Simulation summary

formula  space group  system  functional  remark  ΔE_b for electron capture, q = +1 (classical, from potential energy curves along the configuration coordinate) [eV]  Marcus-theory energy barrier to electron capture, initial charge +1 [eV]
monoclinic HfO2  P21/c  P on Hf's site, net spin 0 μB at charge +1 and 1 μB at charge 0, in a metastable form at charge +1  DFT (r2SCAN)  one charge is never the lowest (negative U); the carrier changes its orbital on the way; one vibration describes it poorly; from an extrapolated curve; such barriers missed their lab check, and real ones can be far lower  0.19  0.02